Computed values

Formula, Space group, System, Theory, Remark, Maximum phonon frequency at Γ (simulation cell) [cm-1]
Sn2MgCaO6, Amm2, 1/1 SL, rigid-ion Morse (force field), -, 759.5
CoNiFe2, Imm2, -, PET-OMat-S (machine-learned potential), -, 300.0
BiHgSr, P6_3mc, -, HSE06 hybrid DFT, doubtful, 123.3
U2SOTe2, P-4m2, 1/1 SL, SevenNet-l3i5 (machine-learned potential), -, 403.6
PbSnZr6, P-6m2, 1/1 SL, PET-OMat-S (machine-learned potential), -, 184.6
Zn4CuCaBaGe3, Pmm2, 1/1 SL, PET-OMAD-S (machine-learned potential), -, 229.9
Mn2Ca2SbAsH2, P4mm, 1/1 SL, SevenNet-l3i5 (machine-learned potential), not the ground state; doubtful: it relaxed to a cell whose proportions differ from the given one's by over 8%, 696.1
CdAlFe6, Pm-3, 1/1 SL, MACE-MPA-0 (machine-learned potential), -, 307.7
InCuAu4, Cmmm, -, PET-OMat-S (machine-learned potential), -, 153.9
Ag2Zn2FeHf, Imm2, 1/1 SL, SevenNet-0 (machine-learned potential), -, 340.1
Cu2Ni2InSb, Imm2, 1 + 1 superlattice, MACE-MPA-0 (machine-learned potential), -, 271.0
CsRb3Pt2Sb4, Amm2, -, PET-OMat-S (machine-learned potential), -, 208.7